Simulation summary

compound; symmetry; functional; result
Sc2S2Se; I-4m2; LDA; "lattice constant a 3.774 Å; unit cell dimension c 16.01 Å; mass per unit volume 3.394 g/cm³; average nearest-neighbor distance ⟨dNN⟩ 2.476 Å"
Na3ErV2O8; P21/c, no. 14; PBE+U; "lattice constant a 5.580 Å; lattice constant b 9.830 Å; unit cell dimension c 8.916 Å; conventional unit-cell parameter β 125.4 deg"